DFT results

At the DFT (LDA) level, ordered Hf2In0.5Al0.5 (P-6m2, no. 187) shows an E_form of -0.23 eV per atom.

At the DFT (LDA) level, Rb2SeO2F4 (I4/m, no. 87) (same cell size and shape as Rb2TeO2F4) (remark: doubtful) shows a calculated band gap of 2.98 eV.

According to DFT-r2SCAN, chalcopyrite CuInSe2 (I-42d) has a lattice parameter along the a axis of 5.803 angstrom, a c-axis length of 11.67 angstrom, a mass per unit volume of 5.683 g/cm^3 and an average nearest-neighbor distance of 2.472 angstrom. Experimentally, it has a = 5.79, c = 11.62 Å (chalcopyrite) and a density of 5.77 g/cm³ (chalcopyrite).

According to DFT-HSE06, Sr2Sn (Fm-3m) has a calculated band gap of 0.92 eV.

According to DFT-PBEsol, ordered MgAs0.5P1.5 (C2, no. 5) has an E_form of -0.35 eV per atom.

At the DFT-PBEsol level, K4ZnSb2 (R-3m, no. 166) ((10-10) biaxial strain, ε = -2%) (remark: doubtful) shows a total (electronic + ionic) dielectric constant of 8.4.

At the r2SCAN+D3(BJ) level, BaCaY4O8 (F-43m, no. 216) shows an average volume per atom of 16.6 A^3/atom.

According to PET-OMat-S (machine-learned potential), BaNiSn3 (I4mm, no. 107) has an E_form of -0.48 eV per atom.

At the DFT-PBEsol level, ScBiO4 (Cmmm, no. 65) shows an average volume per atom of 12.9 A^3/atom.

According to DFT-PBEsol, Y2ZrN3 (P-3m1, no. 164) (pressurized to 8 GPa) (remark: without LO-TO splitting) has a maximum zone-center phonon frequency (no LO-TO splitting) of 534 cm⁻¹.

At the DFT-r2SCAN level, Ti6Nb4CoPd (I4/mmm, no. 139) ((110) biaxial strain, ε = +1%) shows a lowest q = 0 optical phonon frequency ν_opt (minus sign if imaginary) of -58.10 cm⁻¹.

At the DFT-HSE06 level, GdIr2Ga2 (I4/mmm, no. 139) (uniaxially strained by -1% along [001]) shows a calculated band gap of 0.00 eV.

According to DD-r2SCANH, LaPbSbO6 (P312, no. 149) has a calculated lowest direct band-gap energy E_dir of 4.793 eV.

According to DFT-r2SCAN, ordered Na0.75Li1.25S (Pm, no. 6) has an average volume per atom of 17.9 A^3/atom.

According to DFT-HSE06, BaSrCu2P2 (P-3m1, no. 164) has an elastic stiffness constant C44 of 40.73 GPa, a Poisson's ratio (Voigt–Reuss–Hill average) of 0.209, a longitudinal sound speed in the polycrystalline material of 4.929 km s⁻¹, a polycrystalline transverse sound velocity of 2.988 km s⁻¹ and a Debye temperature from elastic constants of 349.9 K.

At the DFT (LDA) level, PbSiP2 (I-42d) (remark: doubtful: it includes the strain energy of another functional's geometry) shows an E_form of 0.00 eV per atom.

At the DFT-r2SCAN level, RbLiCdS2 (I-4m2) shows a lattice parameter along the a axis of 4.196 angstrom, a c-axis length of 13.85 angstrom, a mass per unit volume of 3.662 g/cm^3, an average nearest-neighbor distance of 2.753 angstrom and an average distance from S to its 4 nearest neighbors of 2.543 angstrom.

At the evGW0@PBEsol level, barium selenide (P6_3/mmc, no. 194) shows a calculated band gap of 2.93 eV. When BaSe (Fm-3m) is measured, the band gap is 3.7 eV.

At the HISS level, Ga3AlN3P (R3m) shows a calculated lowest direct band-gap energy E_dir of 1.437 eV.

According to DFT-r2SCAN, CdSn2Se2Te (P3m1, no. 156) ((0001) biaxial strain, ε = -1.5%) has a N(E) within ~0.2 eV of EF of 0.036 states/eV per atom, a strain energy per atom of 3.087 meV per atom and an avg. in-plane stress (+ = tension) of -1.153 GPa.

At the DFT-HSE06 level, CsH2N (Cm, no. 8) ((100) biaxial strain, ε = -1%) (remark: without LO-TO splitting) shows a maximum zone-center phonon frequency (no LO-TO splitting) of 3475 cm⁻¹.

According to DFT-PBEsol, Hf3NbC2N2 (Cmmm, no. 65) has a calculated band gap of 0.00 eV.

According to HSE12, L10 AuCu (P4/mmm) (-2.4% uniaxial strain along [001]) has a N(E) within ~0.2 eV of EF of 0.196 states/eV per atom.

According to WC, Ca2Ir2AlSi (P4mm) has an average volume per atom of 20.4 A^3/atom.

According to GW (G0W0@PBEsol), LaTaN2O (Pmc2_1, no. 26) has a calculated band gap of 1.83 eV. As measured, LaTaN2O (perovskite) has an optical gap of 2.0 eV (powder, from absorption onset wavelength, diffuse reflectance).

At the PET-OMat-S (machine-learned potential) level, ordered Si0.5Ge0.125Sn0.375 (Cm, no. 8) shows an average volume per atom of 26.2 A^3/atom.

According to LC-ωPBE, ordered Na2Se0.75S0.25 (Pm-3m, no. 221) has a calculated band gap of 7.79 eV.

According to DFT-PBEsol, TaV2Ge6 (C222) has a bulk modulus B of 155 GPa.

According to SevenNet-l3i5 (machine-learned potential), BeHgCd2S4 (R3m, no. 160) (remark: without LO-TO splitting) has a maximum zone-center phonon frequency (no LO-TO splitting) of 573 cm⁻¹.

According to DFT-HSE06, VRu2 (Immm) (on the lattice of VNi2) has a lowest q = 0 optical phonon frequency ν_opt (minus sign if imaginary) of 130.6 cm⁻¹.

At the rSCAN level, AuCd-type NbPt (+5.4% shear, axes [010] and [001]) shows a N(E) within ~0.2 eV of EF of 0.851 states/eV per atom and a mean Fermi velocity ⟨vF⟩ of 4.112 10⁵ m/s.

At the OFR2 level, Ta4W (R-3m, no. 166) shows a N(E) within ~0.2 eV of EF of 1.079 states/eV per atom.